Simulation summary

bare Mo(110), reaction MoO2Cl2 → MoO2Cl* + Cl* at a full inhibitor layer of 1,2,4-triazole (bound by triazole → C2H3N3*; 2.6 per nm²), less one molecule per cell,, 1.54 nm² cell, gas at 10 Pa | transition-state theory on r²SCAN+rVV10 (remark: not checked against measurements; an upper limit; with estimated vibrations) | log10 of the reaction probability at 400 °C 0.0